{"formula": "OsZnSi", "sg": "Fdd2", "xc": "r2SCAN meta-GGA", "volumetric mass density [g/cm3]": 12.01, "decomposition energy (negative if stable) [meV per atom]": 106, "energy of cohesion [eV atom⁻¹]": 4.93}
{"formula": "GaGeTe", "sg": "R-3m", "xc": "r²SCAN+D4", "mean atomic volume [A^3/atom]": 27.8}